| Formula | Method | Remark | Bond dissociation energy at 0 K [eV] |
|---|---|---|---|
| the gas-phase dissociation Ta(O)Me2 → Ta(O)Me + CH3 | r²SCAN-D4//ωB97X-D3(BJ) | not checked against measurements | 3.25 |